Computed values

Crystal; Space group; System; Functional; Remark; Result; lab value
(001) rock-salt AlN surface; -; 6.1 Å film; PBEsol; -; "mean distance to the closest neighbouring atom 2.014 Å; z_max − z_min of the slab's atomic positions 4.139 Å; shortest interatomic distance d_min 1.999 Å"; -
monoclinic ordered Cd0.4Zn0.6O; Cm; -; PBE; -; "lattice constant a 11.40 Å; b-axis lattice constant 3.391 Å; unit-cell parameter c 8.377 Å"; -
Hg2PBr; R3m; -; PBE; doubtful: it includes the strain energy of another functional's geometry; formation energy per atom -0.11 eV atom⁻¹; -
Ga2AlP2Sb; I-4m2; -; PBE; -; atomic volume 23.6 A^3/atom; -
triclinic Al3InGa2Sb6; P1; -; r2SCAN; -; effective mass of electrons 0.16 m0; -
monoclinic ordered W0.6Mo0.4Si2; C2/m; -; PET-OMAD-S (machine-learned potential); -; compression modulus 209 GPa; -
Hf3ZrS7Se; P1; V substituting for Hf (site 2 of 3), 1 in 6; PET-OMat-S (machine-learned potential); doubtful: it includes the strain energy of another functional's geometry; substitutional energy 3.02 eV; -
HfTaB2; P4/mmm; (110) surface, 4.7 Å film; PET-OMAD-S (machine-learned potential); -; surface formation energy 2.22 J m-2; -
trigonal ordered Cd0.25Zn0.75S; P3m1; v_Zn^{0} (site 1 of 3), 32-atom cell; PBE; -; "average outward movement of the atoms coordinating the defect site -0.028 Å; maximum host-atom displacement 0.200 Å"; -
orthorhombic CaTiO3; Pnma; (100) surface, 8.2 Å film; PBEsol; -; electron affinity χ 4.03 eV; -
(010) orthorhombic CaCl2 surface; Pnnm; 19.2 Å film; r2SCAN; -; VBM depth below vacuum 8.14 eV; -
(110) B1 KF surface; -; 20.6 Å film; HSE06@PBE; -; calculated lowest direct band-gap energy E_dir 6.681 eV; bulk KF (Fm-3m): band gap 10.9 eV
(11-20) trigonal Ga3P2As surface; P3m1; 7.9 Å film; HSE06@PBE; -; calculated bandgap energy 1.86 eV; -
beta-AlH3; -; -; PBE+D3; -; "Voigt–Reuss–Hill shear modulus 33.08 GPa; Hill Young's modulus EH 74.89 GPa; c11 70.85 GPa; c12 15.45 GPa; c44 37.25 GPa"; -
(11-20) hexagonal ordered Zr0.5Ti0.5N surface; P-6m2; 4.6 Å film; PBEsol; -; surface formation energy 2.77 J m-2; -
monoclinic Fe3Pt4Ni5; P2/m; Fe_Ni^{0} (next to 4 Fe, 6 Ni and 2 Pt), 24-atom cell; PBEsol; -; "average outward movement of the atoms coordinating the defect site 0.003 Å; maximum host-atom displacement 0.010 Å"; -
hexagonal ordered W0.5Mo0.5Se2; P-6m2; Cl_Se (next to 3 Mo), 6.25% Cl; PBE+D3(BJ); doubtful; "total spin magnetic moment of the cell 0.118 μB; highest spin magnetic moment among all atomic sites 0.035 μB"; -
D022 NbAl3; -; Pb_Al (site 2 of 2), 1 in 27; r2SCAN; doubtful: the average over energy may be far from the value at the Fermi level itself, and can even change the other way; density of states within about 0.4 eV of the Fermi energy 0.134 states/eV per atom; -
monoclinic ordered NbAs0.75P0.25; C2; Mo_Nb (site 1 of 3), 1 in 16; MACE-MPA-0+D3(BJ) (machine-learned potential); -; substitutional energy 1.04 eV; -
(110) tetragonal TiMoN surface; I41md; 5.9 Å film; PBE; -; density of states within about 0.2 eV of the Fermi energy 0.952 states/eV per atom; -
PbSb2O6-type SrSb2O6; P-31m; Sr_i^{0}, 27-atom cell, from the pure elements; r2SCAN; doubtful: it includes the strain energy of another functional's geometry; formation energy -0.62 eV; -
monoclinic ordered Ga0.5Al0.25In0.25As0.5Sb0.5; Pm; -; PBEsol; -; "lattice constant a 7.334 Å; b-axis lattice constant 4.242 Å; unit-cell parameter c 7.345 Å; ρ 5.196 g/cc; mean distance to the closest neighbouring atom 2.522 Å; conventional unit cell angle β 109.4 degrees"; -
trigonal GaGe2SbTe5; P3m1; Ga_Ge^{0} (site 1 of 2), 36-atom cell, from the pure elements; PET-MAD-S 1.6 (machine-learned potential); doubtful: it includes the strain energy of another functional's geometry; formation energy -0.38 eV; -
orthorhombic ordered VAs0.5P0.5; Amm2; -; PBE; -; density of states within about 0.4 eV of the Fermi energy 0.686 states/eV per atom; -
RbAuO2; Cmcm; (100) surface, 11.8 Å film; PBE; -; calculated lowest direct band-gap energy E_dir 1.227 eV; -
cubic SrPtSi; P213; Pt_i^{0}, 24-atom cell; PBE; -; density of states within about 0.4 eV of the Fermi energy 0.295 states/eV per atom; -
orthorhombic La4N2S3; Pnnm; -; PET-OMAD-S (machine-learned potential); doubtful: it relaxed to a cell whose proportions differ from the given one's by over 8%; atomic volume 24.1 A^3/atom; -
Mg2HfTiO6; P4/mmm; -; PBEsol; -; "Voigt–Reuss–Hill shear modulus 84.66 GPa; Hill Young's modulus EH 220.5 GPa; c11 294.6 GPa; c12 174.7 GPa; c13 90.28 GPa; c33 371.5 GPa"; -
InAlAsSb; P3m1; (11-20) surface, 6.5 Å film; PBEsol; -; VBM depth below vacuum 5.10 eV; -
(100) tetragonal Hg3SeTe2 surface; I-4m2; 9.0 Å film; PBE; -; calculated bandgap energy 0.60 eV; -
Sn8SSe5Te2; Pm; -; rev-vdW-DF2; -; atomic volume 28.2 A^3/atom; -
Ga3TeS2; -; two-dimensional (2D) nanosheet; HSE06; -; VBM depth below vacuum 6.20 eV; -